Calculated properties

When F_C in cubic diamond (C) (charge -2, spin 1/2, about Cs symmetry, nucleus: C with 4 C at 1.53 to 1.55 Å, 2.33 Å from the atom with the most spin, mean of 2 alike) is calculated with hybrid DFT (HSE06), the ¹³C Fermi contact term a is 32.4 MHz, the axial component b of the carbon-13 hyperfine tensor (A∥ = a + 2b) is 3.17 MHz, the Voronoi atomic spin population ρ is 0.027 electrons, the atomic s spin population ρs (PAW sphere) is 0.005 electrons and the p-projected spin magnetization within the atom's PAW sphere is 0.014 electrons. We ran r2SCAN-D4//ωB97X-D3(BJ) on the gas-phase dissociative electron attachment e⁻ + GeF4(SMe2) → GeF3(SMe2)⁻ (as loosely held pieces) + F (remark: not checked against measurements) and found that its thermochemical onset at 0 K is 1.72 eV. We ran rev-vdW-DF2 on the conversion of adsorbed CHCHCHCCHC and adsorbed oxygen into adsorbed CCHCHCCHC and adsorbed OH on Rh(111) and found that its length of the breaking C-H bond in the transition state is 1.41 Å, its TS H···O distance (bond formation) is 1.31 Å, its rigid-slab imaginary frequency at the first-order saddle point, given as a positive number is 1705 cm⁻¹, its net Bader charge of the adsorbate at the transition state is -1.38 e and its ΔE_ZPE‡ for the forward reaction is -0.15 eV. We ran scalar-relativistic PBE0 on a two-atom system of uncharged He and Si in free space (vs. Ecm, classical scattering on the repulsive part of V(r), lowest state found) (remark: not checked against measurements) and found that its elastic momentum-transfer cross section Qm at 100 eV is 1.11 Å², its elastic momentum-transfer cross section Qm at 300 eV is 0.484 Å², its elastic momentum-transfer cross section Qm at 1000 eV is 0.144 Å² and its elastic momentum-transfer cross section Qm at 3000 eV is 0.0413 Å². We ran DFT (r2SCAN) on an ordered alloy with As on 1 of 16 Si sites in Si (Fd-3m) (neutral Si15As cell of symmetry F-43m, in shear on (111) along [11-2], other stresses relaxed) and found that its true shear stress τ at γ = 21% is 6.72 GPa, its true shear stress τ at γ = 24.5% is 7.56 GPa, its true shear stress τ at γ = 28% is 8.05 GPa, its true shear stress τ at γ = 31.5% is 8.38 GPa, its true shear stress τ at γ = 35% is 8.70 GPa and its true shear stress τ at γ = 36.7% is 8.72 GPa. When a free-standing [21̄1̄0] NW (diameter 0.83 nm) of MoP (P6̄m2) (12-atom Mo₆P₆ repeat unit, axial transport at 300 K) is calculated with DFT (r2SCAN) (remark: not checked against measurements; magnetic here, unlike the bulk, perhaps spuriously; functionals differ widely on its moments), the ballistic conductance G with a rigid -0.2 eV shift of the Fermi level is 4.80 G₀, the ballistic conductance G with a rigid -0.1 eV shift of the Fermi level is 3.20 G₀, the ballistic conductance G with a rigid +0.1 eV shift of the Fermi level is 4.12 G₀ and the ballistic conductance G with a rigid +0.2 eV shift of the Fermi level is 3.77 G₀. We ran rev-vdW-DF2//r2SCAN+rVV10 on the reaction SiH4(g) → SiH3* + H* (dissociative adsorption) at two neighbouring top atoms (bare C and bare C) on otherwise H-covered (0001̄) surface of 4H-SiC (in-plane supercell area 0.98 nm²) (remark: r2SCAN+rVV10 missed its lab check on barriers; a spin crossing wasn't calculated; its electronic state is in doubt) and found that its energy barrier measured from the adsorbed state is 0.05 eV, its ETS − E(separated reactants) is -0.21 eV, its reverse activation energy is 4.16 eV and its effective energy barrier (largest climb from any state to any later state on the path) is 0.05 eV. We ran LAK on r2SCAN geometries on an O atom (bonded to 2 In and 2 Zn; 3.99 Å from the defect) at an O vacancy holding one H (charge +1; as H on metal; the missing O was bonded to 1 In and 3 Zn; nearest metals Zn at 1.6 Å, Zn at 2.3 Å, In at 2.3 Å, Zn at 2.9 Å and Zn at 3.6 Å) in In-Zn-O in the amorphous phase (In:Zn at. ratio 1:2) (remark: such values missed their lab check; a learned potential made the glass; includes a lasting rearrangement of the glass) and found that its ¹⁷O quadrupolar coupling constant C_Q is 3.67 MHz. We ran r2SCAN on r2SCAN+rVV10 geometries on intact adsorbed CF on O-covered Ir(111) (0.25 ML, fcc sites, 2×2) (adsorbate coverage of 0.98 per nm²) (remark: at best metastable, as a reacted form is lower; a bond of the surface opens) and found that its WF after adsorption is 5.88 eV. We ran r2SCAN+rVV10 on Al adatom on freestanding monolayer 1T-SnSe₂ (remark: the same atoms are lower as another defect; such values missed their lab check) and found that its (2+/+) double donor level above the valence band is -0.61 eV, its (2+/+) double donor level below the conduction band is 1.71 eV and its vacuum-referenced (+2/+1) charge transition level is -6.94 eV. When the gas-phase dissociative electron attachment e⁻ + Hguan → (CH3)2CHNHC(N(CH3)2)NC(CH3)2 + H⁻ (parent molecule: N,N'-diisopropyl-N'',N''-dimethylguanidine) is calculated with ωB97M-V//ωB97X-D3(BJ) (remark: not checked against measurements), the thermochemical onset at 0 K is 3.00 eV. When the aqueous deprotonation reaction [InF₂(H₂O)₄]⁺ → [InF₂(OH)(H₂O)₃] + H⁺ is calculated with r2SCAN-D4/SMD//B3LYP-D4 with 12 explicit outer waters (remark: the same calculation in ωB97M-V/SMD missed its lab check; the method's mean absolute error on like measurements is 2.6 log units), the acid ionization constant (pK_a) at 25 °C is 5.5. We ran HSE06-D3(BJ)//r2SCAN+rVV10 on the reaction Hf(NMe2)4 → HfC8H24N4(H)* (in which the surface's O-H bond parts, with what it took from the surface in brackets; Hf(NMe2)4 = tetrakis(dimethylamido)hafnium) at a full inhibitor layer of (dimethylamino)trimethylsilane (bound by SiMe3(NMe2) + H* → SiC3H9* + C2H7N; 2.5 per nm²) on amorphous HfO₂ surface with an OH density of 6.7 nm⁻² (in-plane cell area 1.19 nm²) (remark: not checked against measurements; one patch of a glass that a learned potential made) and found that its energy of the transition state with respect to the separated reactants is -0.55 eV, its reaction barrier from the adsorbed state is 0.51 eV and its shift of the transition-state energy by the inhibitor, inhibited less uninhibited surface, each at its best site is 1.92 eV. When the short-circuited Rh(111)/Pca2_1-HfO₂(001)/Rh(111) heterostructure (single-domain film of 8 cation layers, sharp interfaces, fcc Rh electrodes strained to the film lattice, P relative to cubic fluorite) is calculated with PBEsol with a finer k-mesh on r2SCAN+rVV10 geometries (remark: the same calculation in HSE06 missed its lab check; the electrode is strained by up to 5.8%), the electron SBH at the interface on the tail side of the polarization vector is 2.24 eV, the φBn at the interface where P points from the film into the electrode is 2.62 eV, the EF − EV at the interface that the polarisation points away from is 2.19 eV and the p-type Schottky barrier with polarisation pointing towards the interface is 1.81 eV. When the Al vacancy on Al-terminated D513 Cu2Al3(0001) (ideal, unreconstructed surface) is calculated with RPBE (remark: the same calculation in r2SCAN missed its lab check on pure metals' adatoms; another, rearranged cut of this plane is lower; this ideal face wouldn't be stable in equilibrium), the Em is 0.60 eV and the total activation energy of diffusion (E_form + E_mig), stoichiometric crystal at 300 °C is 1.70 eV. We ran RPBE//r2SCAN+rVV10 on the reaction O-SiCl3* + H2O + H2O → O-SiCl2(OH)* + HCl + H2O (co-reactant's ligand exchange; following O-H* + SiCl4 → O-SiCl3* + HCl; the grafted Si is bonded to one O of the surface) on α-cristobalite SiO2(101) with 4.9 single silanols per nm² (1.63 nm² cell) (remark: r2SCAN+rVV10 missed its lab check on barriers; a higher saddle may lie on the way) and found that its energy barrier measured from the adsorbed state is 0.84 eV, its ETS − E(separated reactants) is 0.14 eV, its Eb,rev from an intermediate state is 0.72 eV and its overall reaction barrier, maximum energy rise from any state to a subsequent state, including product desorption is 0.84 eV. We ran r2SCAN+rVV10//rev-vdW-DF2 on MoO₂Br/Mo(110) (remark: the same calculation in rev-vdW-DF2 missed its lab check; some starts fell apart, so it may be short-lived) and found that its adsorption energy, with more negative values meaning stronger binding is -6.07 eV and its formation energy relative to Mo(s), HBr(g), H₂O(g) and H₂(g) is -4.20 eV. When N/Ti-terminated TiN(100) with adsorbed Ti(NH₂)Cl is calculated with optB88-vdW//rev-vdW-DF2 (remark: the same calculation in rev-vdW-DF2 missed its lab check), the formation energy relative to Ti(s), HCl(g), NH₃(g) and H₂(g) is -3.12 eV. When Hf₀.₅Zr₀.₅O₂:(Al,F) in the polar Pca2₁ phase, 3.12% cation-site Al and 1.56% anion-site F (σ = 0, Zr₁₆Hf₁₅AlO₆₃F SQS (one configuration), homogeneous P reversal through P4_2/nmc) is calculated with DFT (r2SCAN) (remark: not checked against measurements), the relative energy of the reversed state (initial state = 0, dopants not redistributed) is 11.7 meV per formula unit and the c-axis spontaneous polarization, half the polarization change on switching is 47.8 μC/cm². When bis(ethylcyclopentadienyl)ruthenium adsorbed on a full inhibitor layer of acetic acid (bound by AcOH + OH* → C2H3O2* + H2O; 4.1 per nm²), less one molecule per cell, on amorphous TiO₂ surface with an OH density of 4.1 nm⁻² (in-plane cell area 1.46 nm²) is calculated with optB88-vdW//r2SCAN+rVV10 (remark: not checked against measurements; one patch of a glass that a learned potential made), the non-dissociative adsorption energy (negative if bound) is -1.39 eV. When methanol adsorbed on clean Co(0001) (molecular adsorption, coverage 1.19 nm⁻²) is calculated with vdW-DF2 (remark: the same calculation in r2SCAN+rVV10 missed its lab check), the Ead (negative values indicate attraction to the surface) is -0.42 eV. When the first transition state in the aqueous cleavage of the B-N bond of B(OH)2-NHB(NH2)2 (a cluster model of boron nitride) by F⁻ (3 further explicit waters, etchant at 1 mol/L, associative path; at this point: B-F forms) is calculated with B3LYP-D4/C-PCM, the B–N_LG distance (LG: leaving group) is 1.457 Å, the modulus of the imaginary frequency ωi is 245 cm⁻¹, the bond-forming B–F distance is 1.963 Å and the angle of the bond being formed to the leaving-group bond is 103 °. When the aqueous conversion of [Hf(C5H7O2)(OH)(H2O)4]²⁺ (pentagonal bipyramidal, singlet, ligand bound by 2 carbonyl O) to [Hf(C5H7O2)(OH)(H2O)5]²⁺ (dodecahedral, singlet, ligand bound by 2 carbonyl O) (balanced by liquid water; ligand, in any protonation state: acetylacetonate) is calculated with PBE0-D3(BJ)/SMD//B3LYP-D4 with no outer waters (remark: not checked against measurements), the standard ΔG at 25 °C is 18.6 kJ/mol. When the reaction SiCl3* → SiCl2* + Cl* on W(110) is calculated with optB88-vdW//rev-vdW-DF2 (remark: not checked against measurements), the energy of reaction with all species adsorbed separately is -0.72 eV.